DFT results

H/Si(111) (initially one H atop each surface Si) with 5.2 × 10¹⁴ cm⁻² of added HCl, recoil ejection of SiHCl2 from the surface, single 4.954 eV recoil event, entire SiHCl2 fragment knocked perpendicularly away from the surface, initially held by 1 Si–Si bond with its Si atom 2.82 Å lower than the highest atom, lateral cell area 1.15 nm², 0 K
functional: r2SCAN molecular dynamics
greatest force pulling the SiHCl2 back: 2.12 eV/Å
rise of the SiHCl2 at the greatest force: 0.910 Å
angle of its flight from the normal (as the SiHCl2 comes clear): 44 degrees
kinetic energy of its lateral motion (as the SiHCl2 comes clear): 0.06 eV
kinetic energy of its rotation and vibration (as the SiHCl2 comes clear): 0.06 eV
kinetic energy of the slab (as the SiHCl2 comes clear): 0.95 eV